Simulation summary

* Bi2Ca4S (space group I4/mmm): r²SCAN+rVV10 energy of formation -1.40 eV per atom
* MgPrSi2 (space group I41/amd): r2SCAN unscreened plasma energy of free electrons 3.12 eV, least unscreened plasma energy over polarisations 2.00 eV, lowest plasmon 14.73 eV, sunlight absorbed by an opaque piece 45 %, daylight through a 10 nm film 21 %, width of hyperbolic range 0.00 eV